Computed values

Formula  Space group  System  Theory  Remark  Result
TlBa2(OH)7  C2/c  holes  HSE06 + spin-orbit coupling  The holes are so heavy that they may hop rather than move in bands, which the calculation assumes  Seebeck coefficient (1e+18 cm⁻³ doping, 600 K) 760 μV/K; Seebeck coefficient (1e+19 cm⁻³ doping, 600 K) 561 μV/K; Seebeck coefficient (1e+20 cm⁻³ doping, 600 K) 363 μV/K; Seebeck coefficient (1e+21 cm⁻³ doping, 600 K) 163 μV/K
Pb3Li8  R-3m, rhombohedral  conduction electrons  r2SCAN + spin-orbit coupling  The undoped crystal's own electrons and holes change the coefficient by 10 μV/K or more up to 10²¹ per cm³ at 300 K, up to 10²¹ at 600 K and up to 10²¹ at 900 K, and the second set's often at heavier doping and lower temperature too. Those values, of which some even have their sign reversed, hang on the overlap, and on giving electrons and holes the same relaxation time. r2SCAN can close a real gap. HSE06 gives these bands no gap  Seebeck coefficient (1e+18 cm⁻³ doping, 600 K) 4 μV/K; Seebeck coefficient (1e+19 cm⁻³ doping, 600 K) 4 μV/K; Seebeck coefficient (1e+20 cm⁻³ doping, 600 K) 4 μV/K; Seebeck coefficient (1e+21 cm⁻³ doping, 600 K) 5 μV/K
UPbBa2O6  Fm-3m, cubic  conduction electrons  r2SCAN + spin-orbit coupling  The undoped crystal's own electrons and holes change the coefficient by 10 μV/K or more up to 10¹⁹ per cm³ at 600 K and up to 10²⁰ at 900 K, and the second set's often at heavier doping and lower temperature too. Those values, of which some even have their sign reversed, hang on the gap, and on giving electrons and holes the same relaxation time. r2SCAN usually makes a gap too narrow. HSE06 gives these bands a gap of 2.46 eV; The electrons are so heavy that they may hop rather than move in bands, which the calculation assumes  Seebeck coefficient (1e+18 cm⁻³ doping, 600 K) 556 μV/K; Seebeck coefficient (1e+19 cm⁻³ doping, 600 K) -569 μV/K; Seebeck coefficient (1e+20 cm⁻³ doping, 600 K) -406 μV/K; Seebeck coefficient (1e+21 cm⁻³ doping, 600 K) -201 μV/K
orthorhombic silicon(IV) selenide  -  conduction electrons  HSE06 + spin-orbit coupling  -  Seebeck coefficient (1e+18 cm⁻³ doping, 600 K) -545 μV/K; Seebeck coefficient (1e+19 cm⁻³ doping, 600 K) -348 μV/K; Seebeck coefficient (1e+20 cm⁻³ doping, 600 K) -165 μV/K; Seebeck coefficient (1e+21 cm⁻³ doping, 600 K) -59 μV/K
Al4HfC4  P-3m1, trigonal  conduction electrons  r2SCAN + spin-orbit coupling  The undoped crystal's own electrons and holes change the coefficient by 10 μV/K or more up to 10²⁰ per cm³ at 300 K, up to 10²¹ at 600 K and up to 10²¹ at 900 K, and the second set's often at heavier doping and lower temperature too. Those values, of which some even have their sign reversed, hang on the overlap, and on giving electrons and holes the same relaxation time. r2SCAN can close a real gap. HSE06 gives these bands no gap  Seebeck coefficient (1e+18 cm⁻³ doping, 600 K) 0 μV/K; Seebeck coefficient (1e+19 cm⁻³ doping, 600 K) 0 μV/K; Seebeck coefficient (1e+20 cm⁻³ doping, 600 K) -1 μV/K; Seebeck coefficient (1e+21 cm⁻³ doping, 600 K) -13 μV/K
AuYBa2O6  Fm-3m, cubic  conduction electrons  r2SCAN + spin-orbit coupling  -  Seebeck coefficient (1e+18 cm⁻³ doping, 600 K) -723 μV/K; Seebeck coefficient (1e+19 cm⁻³ doping, 600 K) -525 μV/K; Seebeck coefficient (1e+20 cm⁻³ doping, 600 K) -328 μV/K; Seebeck coefficient (1e+21 cm⁻³ doping, 600 K) -144 μV/K
C9H9Br2CuN2  C2/m, monoclinic  conduction electrons  r2SCAN + spin-orbit coupling  The undoped crystal's own electrons and holes change the coefficient by 10 μV/K or more up to 10¹⁹ per cm³ at 300 K, up to 10²⁰ at 600 K and up to 10²¹ at 900 K, and the second set's often at heavier doping and lower temperature too. Those values hang on the gap, and on giving electrons and holes the same relaxation time. r2SCAN usually makes a gap too narrow. HSE06 gives these bands a gap of 1.19 eV  Seebeck coefficient (1e+18 cm⁻³ doping, 600 K) -160 μV/K; Seebeck coefficient (1e+19 cm⁻³ doping, 600 K) -170 μV/K; Seebeck coefficient (1e+20 cm⁻³ doping, 600 K) -228 μV/K; Seebeck coefficient (1e+21 cm⁻³ doping, 600 K) -133 μV/K
Na2TiOS2  P21/c  electrons  r2SCAN + spin-orbit coupling  The electrons are so heavy that they may hop rather than move in bands, which the calculation assumes  Seebeck coefficient (1e+18 cm⁻³ doping, 600 K) -825 μV/K; Seebeck coefficient (1e+19 cm⁻³ doping, 600 K) -626 μV/K; Seebeck coefficient (1e+20 cm⁻³ doping, 600 K) -428 μV/K; Seebeck coefficient (1e+21 cm⁻³ doping, 600 K) -229 μV/K
Al4BaSb2O12  I4/m, tetragonal  conduction electrons  HSE06 + spin-orbit coupling  -  Seebeck coefficient (1e+18 cm⁻³ doping, 600 K) -479 μV/K; Seebeck coefficient (1e+19 cm⁻³ doping, 600 K) -284 μV/K; Seebeck coefficient (1e+20 cm⁻³ doping, 600 K) -114 μV/K
Sr6ScAlB6O18  R-3, rhombohedral  p-type conduction  HSE06 + spin-orbit coupling  The holes are so heavy that they may hop rather than move in bands, which the calculation assumes  Seebeck coefficient (1e+18 cm⁻³ doping, 600 K) 844 μV/K; Seebeck coefficient (1e+19 cm⁻³ doping, 600 K) 645 μV/K; Seebeck coefficient (1e+20 cm⁻³ doping, 600 K) 447 μV/K; Seebeck coefficient (1e+21 cm⁻³ doping, 600 K) 248 μV/K
Sr6SbP3  P2_1/m, monoclinic  conduction electrons  r2SCAN + spin-orbit coupling  The undoped crystal's own electrons and holes change the coefficient by 10 μV/K or more up to 10¹⁸ per cm³ at 900 K, and the second set's often at heavier doping and lower temperature too. Those values hang on the gap, and on giving electrons and holes the same relaxation time. r2SCAN usually makes a gap too narrow. HSE06 gives these bands a gap of 1.28 eV  Seebeck coefficient (1e+18 cm⁻³ doping, 600 K) -651 μV/K; Seebeck coefficient (1e+19 cm⁻³ doping, 600 K) -455 μV/K; Seebeck coefficient (1e+20 cm⁻³ doping, 600 K) -272 μV/K; Seebeck coefficient (1e+21 cm⁻³ doping, 600 K) -105 μV/K
Ba2Se3S  P1, triclinic  p-type conduction  HSE06 + spin-orbit coupling  -  Seebeck coefficient (1e+18 cm⁻³ doping, 600 K) 655 μV/K; Seebeck coefficient (1e+19 cm⁻³ doping, 600 K) 457 μV/K; Seebeck coefficient (1e+20 cm⁻³ doping, 600 K) 261 μV/K; Seebeck coefficient (1e+21 cm⁻³ doping, 600 K) 93 μV/K